rev-vdW-DF2 run on tetragonal NbPd8 (space group I4/mmm), (100) facet, film 16.5 angstroms in thickness finished: work function = 4.87 eV
mBEEF run on trigonal AgAl5 (space group P-3m1) finished: density of states within about 0.2 eV of the Fermi level = 0.374 states/eV per atom
HSE06 run on orthorhombic B4N3P (space group Amm2), neutral vacancy on the B sublattice (next to 2 N), 64 atoms per supercell, pure elements as reference (remark: doubtful: it includes the strain energy of another functional's geometry) finished: formation energy = 0.01 eV
r²SCAN run on tetragonal Sc5Ag4In (space group P4/mmm), neutral vacancy on the Sc sublattice (site 3 of 3), 40 atoms/cell finished: density of states within about 0.4 eV of the Fermi level = 0.818 states/eV per atom